{"formula": "CsTlWO₄", "sg": "#62", "xc": "HSEsol", "ΔEf [eV/atom]": -1.89}
{"formula": "Mn₃In", "sg": "#194", "xc": "DFT (r2SCAN)", "ΔEf [eV/atom]": -0.03}